* NaCl-type KI (110)/orthorhombic Sb₂Se₃ (100) interface: r2SCAN+rVV10 work of separation 0.191 J/m², shortest distance across 3.38 Å, interface dipole -0.247 eV
* trigonal ZrTe₂ (0001)/cubic Cs₂SnCl₆ (110) interface: r2SCAN+rVV10 (remark: this method failed a lab check: work of separation) work of separation 0.147 J/m²
* orthorhombic WP₂ (021)/rhombohedral MgPSe₃ (0001) interface: r2SCAN+rVV10 (remark: this method failed a lab check: work of separation) work of separation 0.283 J/m²
* Pnma Ca2Ge(001) on P21/c TaON(100): r2SCAN+rVV10 work of separation 1.31 J/m², shortest distance across 2.20 Å, interface dipole -2.31 eV
* Fm-3m CaTe(100) on Cmc21 Si2N2O(110): r2SCAN+rVV10 work of separation 0.887 J/m², shortest distance across 2.34 Å, interface dipole -0.882 eV
* 3C-Ag (111)/orthorhombic Ba₂ZnBi₂ (010) interface: r2SCAN+rVV10 (remark: this method failed a lab check: work of separation) work of separation 1.04 J/m²
* cubic VN (100)/cubic CoAl (110) interface: r2SCAN+rVV10 work of separation 2.15 J/m², shortest distance across 1.93 Å, contact potential -1.26 eV
* NaCl-type ThP (100)/fcc Cu (110) interface, lattice match 4: r2SCAN+rVV10 work of separation 2.07 J/m², shortest distance across 2.32 Å, contact potential -1.62 eV
* cubic TiC (100)/monoclinic Nb₆C₅ (021) interface, lattice match 2: r2SCAN+rVV10 work of separation 2.61 J/m², shortest distance across 1.41 Å, contact potential 0.700 eV
* hexagonal LaZn₅ (112̄1)/CrB-type TaB (010) interface: r2SCAN+rVV10 work of separation 3.72 J/m², shortest distance across 2.28 Å, contact potential -0.526 eV
* Pm-3m SmRh(110) on P21 Te2O5(001): r2SCAN+rVV10 (remark: this method failed a lab check: work of separation) work of separation 3.65 J/m²
* cubic TlBr (100)/kesterite-type Cu₂ZnSnS₄ (001) interface, lattice match 2: r2SCAN+rVV10 work of separation 0.494 J/m², shortest distance across 2.39 Å, interface dipole -1.36 eV
* rhombohedral RbErS₂ (101̄4)/hexagonal MoSe₂ (0001) interface: r2SCAN+rVV10 work of separation 0.334 J/m², shortest distance across 3.48 Å, interface dipole -0.411 eV
* cubic Yb (100)/Pu2C3-type Y₂C₃ (100) interface: r2SCAN+rVV10 work of separation 1.98 J/m², shortest distance across 2.49 Å, contact potential -1.03 eV
* tetragonal NaMgAs (001)/t-ZrO₂ (001) interface: r2SCAN+rVV10 work of separation 0.462 J/m², shortest distance across 2.23 Å, interface dipole -1.14 eV
* In (101)/KBr (001) (rock salt type) stack: r2SCAN+rVV10 (remark: this method failed a lab check: a work of adhesion's change between two substrates) work of separation 0.280 J/m², work of adhesion (at most twice the metal's surface energy) 0.276 J/m², contact angle 118 degrees
* orthorhombic MoO₃ (100)/orthorhombic Sb₂S₃ (100) interface: r2SCAN+rVV10 work of separation 0.221 J/m², shortest distance across 3.03 Å, interface dipole 1.13 eV
* Cmc21 Ge2ON2(100) on Pn-3m Cu2O(111): r2SCAN+rVV10 work of separation 2.10 J/m², shortest distance across 1.81 Å, interface dipole 3.26 eV
* Pt(001) on SrO(001) (rock salt structure): r2SCAN+rVV10 (remark: this method failed a lab check: a work of adhesion's change between two substrates) work of separation 1.34 J/m², work of adhesion (at most twice the metal's surface energy) 1.34 J/m², contact angle 118 degrees
* cubic YPd₃ (100)/L12 VRh₃ (100) interface: r2SCAN+rVV10 work of separation 4.16 J/m², shortest distance across 2.53 Å, contact potential -0.197 eV
* hexagonal Mg (0001)/hexagonal Sc₅Si₃ (0001) interface: r2SCAN+rVV10 work of separation 1.64 J/m², shortest distance across 2.86 Å, contact potential 1.39 eV
* t-HfO₂ (001)/cubic SrTiO₃ (100) interface: r2SCAN+rVV10 work of separation 1.50 J/m², shortest distance across 1.94 Å, interface dipole 0.951 eV
* P6422 TaSi2(10-10) on Fddd TiGe2(111): r2SCAN+rVV10 work of separation 2.79 J/m², shortest distance across 2.50 Å, contact potential -0.518 eV
* zircon-type ZrSiO₄ (100)/hexagonal MoSe₂ (0001) interface: r2SCAN+rVV10 work of separation 0.382 J/m², shortest distance across 3.02 Å, interface dipole 0.199 eV
* NaCl-type PaAs (100)/hexagonal CuAlO₂ (101̄0) interface: r2SCAN+rVV10 (remark: this method failed a lab check: work of separation) work of separation 0.896 J/m²
* β-Mn-type Mo₃Al₂C (100)/fcc Cu (111) interface, lattice match 3: r2SCAN+rVV10 work of separation 3.19 J/m², shortest distance across 2.02 Å, contact potential -0.761 eV
* Fm-3m TaC(100) on P-3m1 TiTe2(0001): r2SCAN+rVV10 work of separation 1.00 J/m², shortest distance across 2.95 Å, contact potential -1.29 eV
* cubic PbTiO₃ (100)/cubic AlP (100) interface: r2SCAN+rVV10 work of separation 1.96 J/m², shortest distance across 1.84 Å, interface dipole -1.30 eV
* hexagonal AlN (101̄0)/B1 NaH (100) interface: r2SCAN+rVV10 work of separation 1.28 J/m², shortest distance across 1.71 Å, interface dipole 3.11 eV
* orthorhombic Rb₂S₃ (010)/orthorhombic Na₃AgO₂ (001) interface: r2SCAN+rVV10 work of separation 0.624 J/m², shortest distance across 2.72 Å, interface dipole -0.256 eV
* Fm-3m Pt(110) on Fm-3m PtIn2(110), fit 4: r2SCAN+rVV10 work of separation 3.24 J/m², shortest distance across 2.55 Å, contact potential 1.05 eV
* cubic BaO (100)/cubic GaP (100) interface: r2SCAN+rVV10 work of separation 1.23 J/m², shortest distance across 1.91 Å, interface dipole -3.14 eV